Computed values

Task: estimate the r²SCAN result for monoclinic ordered Sn0.875Ge0.125 (Cm, monoclinic).
Answer: minimum first-shell coordination distance d_min of Ge 2.693 Å and maximum first-shell Ge–neighbour separation r_max 2.728 Å

Task: estimate the r²SCAN result for monoclinic CuAgGeS2Te (Cm, monoclinic).
Answer: minimum first-shell coordination distance d_min of Ge 2.211 Å and maximum first-shell Ge–neighbour separation r_max 2.240 Å